Computed values

tetragonal Fe-Pd-Ga compound FePd$_{2}$Ga (space group No. 123)
functional: DFT-LDA
volume: 13.3 Å³ per atom